formula & space group & system & method & remark & result \\
\hline
NbAsP & Cm & - & GGA-PBE & doubtful: the average over energy may be far from the value at the Fermi level itself, and can even change the other way & DOS within ~0.4 eV of EF 0.150 states/eV per atom \\
monoclinic MoWS2Te2 & Pm & +0.8% uniaxial strain parallel to [010] & PBE+D3(BJ) & - & DOS within ~0.4 eV of EF 0.320 states/eV per atom; strain-induced change in total energy 0.537 meV per atom; longitudinal stress in uniaxial tension (+) or compression (−) 0.979 GPa \\
orthorhombic Fe3Ni3O8 (iron nickel oxide) & Imm2 & +1.6% uniaxial strain parallel to [001] & GGA-PBEsol & doubtful & DOS within ~0.4 eV of EF 0.583 states/eV per atom; spin polarization near EF -85.68 %; highest spin moment of any atom 3.139 μB; strain-induced change in total energy 1.053 meV per atom; longitudinal stress in uniaxial tension (+) or compression (−) 2.005 GPa \\
rhombohedral LiAgSbNi3O8 & R3m & - & GGA-PBEsol & - & DOS within ~0.4 eV of EF 0.413 states/eV per atom; spin polarization near EF 76.43 %; highest spin moment of any atom 0.757 μB \\
TaVN2 & P-6m2 & P-6m2 order with 33% unlike pairs & r²SCAN & - & DOS within ~0.4 eV of EF 0.545 states/eV per atom; ΔE vs. P3m1 order 20.50 meV per atom \\
orthorhombic Nb2TiVO8 (niobium titanium vanadium oxide) & Pmmm & (001)-plane biaxial strain: +3% & GGA-PBEsol & - & DOS within ~0.4 eV of EF 0.535 states/eV per atom; spin polarization near EF 49.74 %; highest spin moment of any atom 1.526 μB; strain-induced change in total energy 28.94 meV per atom; average in-plane stress (σxx + σyy)/2 (tensile > 0) 13.52 GPa \\
In2GaAl3N3As3 & Cm & - & LDA & - & DOS within ~0.4 eV of EF 0.108 states/eV per atom \\
HfZrMn4 & P63mc & spins ferromagnetic & r2SCAN+rVV10 & - & DOS within ~0.4 eV of EF 0.830 states/eV per atom; spin polarization near EF 22.69 %; highest spin moment of any atom 2.178 μB \\
Ta4Nb3C7 & R3m & +1% biaxial strain in the (0001) plane & GGA-PBEsol & - & DOS within ~0.4 eV of EF 0.332 states/eV per atom; strain-induced change in total energy 4.234 meV per atom; average in-plane stress (σxx + σyy)/2 (tensile > 0) 6.139 GPa \\
monoclinic Hf3NbS8 (hafnium niobium sulfide) & P2/m & +3% strain along [010], no Poisson relaxation & LDA & doubtful & DOS within ~0.4 eV of EF 0.274 states/eV per atom \\
Sn2S3Te & P3m1 & +1.2% biaxial strain in the (0001) plane & PBE+D3(BJ) & - & DOS within ~0.4 eV of EF 0.254 states/eV per atom; strain-induced change in total energy 2.307 meV per atom; average in-plane stress (σxx + σyy)/2 (tensile > 0) 1.339 GPa \\
orthorhombic Nb3TaO8 (niobium tantalum oxide) & Cmmm & in the Nb3VO8 lattice & r²SCAN & - & DOS within ~0.4 eV of EF 0.326 states/eV per atom \\